With PBEsol on rescaled r²SCAN geometries, we obtain for the Ni-C pair (Ni on Mo's site and interstitial C) in Mo (Im-3m) (108-site supercell) (remark: not checked against measurements; the interaction reaches far, so further shells and periodic images may matter; only an order of magnitude, with no vibrational entropy) a log₁₀ K_pair at 100 °C (dilute-limit equilibrium ratio of pair concentration to the product of isolated-solute concentrations, all per host atom) of 16.0 and a log₁₀ K_pair at 400 °C (dilute-limit equilibrium ratio of pair concentration to the product of isolated-solute concentrations, all per host atom) of 9.0.